Formula, Symmetry, Case, Theory, Surface energy [J/m2]
In2GaAs3, I-4m2, "(100) surface, 4.2 Å film", MACE-MPA-0+D3(BJ) (machine-learned potential), 0.62